Calculated properties

When AlB2-type titanium diboride (P6/mmm, no. 191) is calculated with r2SCAN meta-GGA, the surface energy of the easiest face's energetically favored termination at the upper limit of the B chemical potential is 3.24 J/m^2 and the work function of the most stable termination of the lowest-energy surface in the B-rich limit is 4.53 eV.
We ran r2SCAN meta-GGA on monoclinic NdNiB$_{5}$O$_{10}$ (P2$_{1}$/c, no. 14) and found that its heat of formation is -2.65 eV atom⁻¹.
When tetragonal Sc-Mg-Ru compound Sc$_{2}$Mg$_{3}$Ru (P4/mmm, no. 123) is calculated with r2SCAN+rVV10, the atomic volume is 20.8 A^3/atom.
We ran G0W0 from r2SCAN on orthorhombic yttrium sesquitelluride (Fddd, no. 70) (start: r²SCAN, carriers: electrons) and found that its minimum eigenvalue of the G0W0 electron effective mass tensor is 0.34 mₑ, its G0W0 electron effective mass along the heaviest direction is 0.35 mₑ, its assured electron density-of-states effective mass (G0W0) is 0.48 mₑ, its n-type Fermi surface complexity factor N$_{v}$*K* from G0W0 is 4.3 and its assured electron complexity factor (G0W0) is 1.8.
When monoclinic HfMoO$_{4}$ (hafnium molybdenum oxide) (C2/m, no. 12) is calculated with r2SCAN meta-GGA, the incompressibility is 156 GPa.
When Zn4TeSe3 (R3m) is calculated with r2SCAN+rVV10, the density is 5.45 g/cc, the formation energy with respect to competing phases is 23 meV atom⁻¹ and the E$_{coh}$ is 2.88 eV atom⁻¹.
We ran r2SCAN meta-GGA on the (100) surface of FeB2O4 (P21/c) and found that its E$_{vac}$ − E$_{VBM}$ is 4.15 eV.
When monoclinic Li$_{3}$Cr$_{2}$VO$_{6}$ (lithium chromium vanadium oxide) (C2/m, no. 12) is calculated with r2SCAN meta-GGA, the largest atomic magnetic moment is 2.37 μB, the J$_{s}$ is 0.00 T and the energy of the lowest non-ferromagnetic order relative to the ferromagnetic state is -74 meV per magnetic atom.
We ran r2SCAN meta-GGA on SrGeTeO6 (P312) and found that its density is 5.24 g/cc, its formation energy with respect to competing phases is -58 meV atom⁻¹ and its E$_{coh}$ is 4.75 eV atom⁻¹.
We ran r2SCAN meta-GGA on monoclinic Hg$_{4}$SeS$_{3}$ (C2, no. 5) and found that its incompressibility is 17 GPa.
When Zr4WMo7O32 (P1) is calculated with r2SCANh, the heat of formation is -2.53 eV atom⁻¹.
When cubic perovskite barium tin oxide is calculated with derived from HSE06, and from the study of self-trapping (r2SCAN, with the carrier's self-interaction removed), with any spin-orbit correction, the calculated band gap (including any spin-orbit correction) minus the self-trapped hole level depth is 1.65 eV.